Simulation summary

AgCuAl4 (P4/mcc) / HSE06 / V/N 16.2 Å^3/atom